{"formula": "ordered CsAl₀.₅In₀.₅C₂O₆", "sg": "P-1", "xc": "rMS-RPBEl", "remark": "doubtful", "mean electron mass [m_e]": 1.20}
{"formula": "WAlO₄", "sg": "C2/m", "case": "biaxial ε∥ = +2.4%, (001) plane", "xc": "r²SCAN", "remark": "doubtful", "mean electron mass [m_e]": 4.18}
{"formula": "SrSi₄O₉", "sg": "P-6c2", "xc": "r²SCAN", "mean electron mass [m_e]": 0.53}
{"formula": "SnPt₂S₃Se₃", "sg": "P3m1", "case": "-2.4% (0001) biaxial strain, out-of-plane dimension fixed", "xc": "LDA", "mean electron mass [m_e]": 0.46}
{"formula": "C₈O₄S₂", "sg": "Pca2₁", "xc": "mBJ", "mean electron mass [m_e]": 5.66}
{"formula": "InAlS₃", "sg": "P6₃/mmc", "case": "biaxial ε∥ = +2%, (10-10) plane", "xc": "r²SCAN", "mean electron mass [m_e]": 0.18}
{"formula": "MgHg3STe3", "sg": "R3m", "xc": "rMGGAC", "mean electron mass [m_e]": 0.09}
{"formula": "H₅AsCl₂", "sg": "Imm2", "xc": "vdW-DF2", "mean electron mass [m_e]": 0.44}